First-principles data

According to HSE06 on r2SCAN geometries, InSb (F-43m) with N on 3.12% of the Sb sites (4.5×10²⁰ cm⁻³) (periodic array of neutral dopants, at the undoped r2SCAN+rVV10 lattice, no spin-orbit coupling) (remark: not checked against measurements; the doped cell's gap is inverted; the doped cell is a semimetal) has a conduction band edge shift ΔEc on doping (lowest split level) of -0.548 eV, a spectral weight carried by the lowest level arising from the conduction-band-edge splitting of 64 %, a shift with doping of the next-to-lowest level of the split conduction band minimum (CBM) of 0.528 eV and a spectral weight of the first excited sublevel of the split conduction band minimum (CBM) of 25 %.
At the r2SCAN on r2SCAN+rVV10 geometries level, HfS₂, P-3m1 phase, with 2.08% of Hf replaced by Nb (3.1 × 10^20 cm^-3) (bulk layered crystal, periodic array of neutral dopants, at the undoped r2SCAN+rVV10 lattice, site symmetry 2/m, no spin-orbit coupling) (remark: not checked against measurements; another form is close in energy, and other methods may prefer it) shows a shift ΔE of the lowest CBM-derived majority-spin level upon doping of -0.286 eV, a spectral weight of the lowest CBM-derived majority-spin level of 8 %, a doping-induced shift of the second-lowest sublevel of the split conduction band edge (majority spin) of -0.244 eV, a majority-spin weight of the second-lowest level split from the CBM of 10 %, a majority-spin shift of the third-lowest conduction-band-edge sublevel upon doping of 0.035 eV and a spectral weight of the third-lowest level into which the conduction band edge splits, majority spin of 69 %.
At the HSE06 on r2SCAN geometries level, F-43m AlAs containing 6.8×10²⁰ cm⁻³ of Si_As defects (3.12% of As sites) (periodic charge-neutral doping, pristine r2SCAN lattice constants, SOC not included) (remark: not checked against measurements) shows a conduction band edge shift ΔEc on doping (lowest split level) of 0.021 eV, a spectral weight carried by the lowest level arising from the conduction-band-edge splitting of 67 %, a shift with doping of the next-to-lowest level of the split conduction band minimum (CBM) of 0.065 eV and a spectral weight of the first excited sublevel of the split conduction band minimum (CBM) of 33 %.
At the TASK on r2SCAN geometries level, Zn₂SnO₄ (P₄₁₂₂) doped with 1.5×10^21 cm^-3 Ge on Zn sites (6.25% substitution) (neutral dopant in a periodic supercell, site coordinated by 4 O, undoped r2SCAN lattice parameters, site symmetry 2, without SOC) (remark: not checked against measurements; another form is close in energy, and other methods may prefer it; the conduction band edge is ill-defined) shows a conduction band edge shift ΔEc on doping (lowest split level) of -1.268 eV, a spectral weight carried by the lowest level arising from the conduction-band-edge splitting of 44 %, a shift with doping of the next-to-lowest level of the split conduction band minimum (CBM) of 0.659 eV and a spectral weight of the first excited sublevel of the split conduction band minimum (CBM) of 54 %.
According to DFT-r2SCAN, SiGe:O (F-43m, [O] = 1.5×10²¹ cm⁻³, 6.25% of the Si sublattice) (ordered alloy, periodic array of neutral dopants, at the undoped r2SCAN lattice, site symmetry mm2, no spin-orbit coupling) (remark: not checked against measurements; the host is distorted throughout the cell; another form is close in energy, and other methods may prefer it; its carriers are neither clearly free nor bound) has a conduction band edge shift ΔEc on doping (lowest split level) of -0.356 eV, a spectral weight carried by the lowest level arising from the conduction-band-edge splitting of 7 %, a shift with doping of the next-to-lowest level of the split conduction band minimum (CBM) of 0.319 eV and a spectral weight of the first excited sublevel of the split conduction band minimum (CBM) of 75 %.
At the TASK on r2SCAN+rVV10 geometries level, hexagonal 2H-WSe₂ (P63/mmc) with Se sites 2.08% occupied by Br (6.7×10²⁰ dopants/cm³) (layered crystal in bulk form, neutral dopant superlattice, r2SCAN+rVV10 cell parameters of the undoped host, SOC excluded) (remark: not checked against measurements) shows a shift ΔE of the lowest CBM-derived majority-spin level upon doping of -0.204 eV, a spectral weight of the lowest CBM-derived majority-spin level of 30 %, a doping-induced shift of the second-lowest sublevel of the split conduction band edge (majority spin) of -0.042 eV, a majority-spin weight of the second-lowest level split from the CBM of 49 %, a majority-spin shift of the third-lowest conduction-band-edge sublevel upon doping of 0.040 eV and a spectral weight of the third-lowest level into which the conduction band edge splits, majority spin of 16 %.
At the TASK on r2SCAN geometries level, F-43m GaSb containing 5.5×10²⁰ cm⁻³ of Si_Ga defects (3.12% of Ga sites) (regular array of uncharged dopant atoms, r2SCAN+rVV10-optimized cell of the undoped host, spin-orbit effects omitted) (remark: not checked against measurements) shows a conduction band edge shift ΔEc on doping (lowest split level) of -0.135 eV, a spectral weight carried by the lowest level arising from the conduction-band-edge splitting of 76 %, a shift with doping of the next-to-lowest level of the split conduction band minimum (CBM) of 0.106 eV and a spectral weight of the first excited sublevel of the split conduction band minimum (CBM) of 22 %.
According to TASK on r2SCAN+rVV10 geometries, hexagonal 2H-WSe₂ (P63/mmc) with Se sites 2.08% occupied by F (6.7×10²⁰ dopants/cm³) (bulk, supercell with neutral dopants, fixed undoped r2SCAN+rVV10 lattice, Wyckoff site symmetry m, spin-orbit coupling omitted) (remark: not checked against measurements; another form is close in energy, and other methods may prefer it) has a shift ΔE of the lowest CBM-derived majority-spin level upon doping of -0.003 eV, a spectral weight of the lowest CBM-derived majority-spin level of 75 %, a doping-induced shift of the second-lowest sublevel of the split conduction band edge (majority spin) of 0.111 eV and a majority-spin weight of the second-lowest level split from the CBM of 15 %.
According to LAK on r2SCAN+rVV10 geometries, 2H-MoSe2 (P63/mmc) with Zr on 4.17% of the Mo sites (6.7×10²⁰ cm⁻³) (bulk layered crystal, periodic array of neutral dopants, at the undoped r2SCAN+rVV10 lattice, no spin-orbit coupling) (remark: not checked against measurements) has a conduction band edge shift ΔEc on doping (lowest split level) of -0.011 eV, a spectral weight carried by the lowest level arising from the conduction-band-edge splitting of 40 %, a shift with doping of the next-to-lowest level of the split conduction band minimum (CBM) of 0.055 eV, a spectral weight of the first excited sublevel of the split conduction band minimum (CBM) of 31 %, a doping-induced conduction band edge shift ΔEc for the third split level from the bottom of 0.113 eV and a share of spectral weight in the third-lowest sublevel of the split CBM of 23 %.
According to TASK on r2SCAN geometries, In-site-doped In₂O₃ (Ia-3) with [Pb]/([Pb] + [In]) = 1.56% (4.8×10²⁰ cm⁻³) (neutral dopant in a periodic supercell, site coordinated by 6 O, undoped r2SCAN lattice parameters, site symmetry 2, without SOC) (remark: not checked against measurements; another form is close in energy, and other methods may prefer it; its carriers are neither clearly free nor bound; the conduction band edge is ill-defined) has a conduction band edge shift ΔEc on doping (lowest split level) of -0.238 eV, a spectral weight carried by the lowest level arising from the conduction-band-edge splitting of 82 %, a shift with doping of the next-to-lowest level of the split conduction band minimum (CBM) of 0.811 eV and a spectral weight of the first excited sublevel of the split conduction band minimum (CBM) of 17 %.
According to TASK on r2SCAN geometries, Si3Ge (P-4m2) with Mn on 6.25% of the Ge sites (7.5×10²⁰ cm⁻³) (ordered alloy, periodic array of neutral dopants, at the undoped r2SCAN lattice, no spin-orbit coupling) (remark: not checked against measurements; its carriers are neither clearly free nor bound) has an energy shift of the lowest minority-spin split CBM level relative to the undoped host of 0.013 eV, a minority-spin CB edge spectral weight in the lowest split component of 73 %, a doping-induced energy shift of the second-lowest CBM sublevel, minority spin of 0.372 eV and a share of the conduction-band-edge spectral weight in its second-lowest split component (minority spin) of 18 %.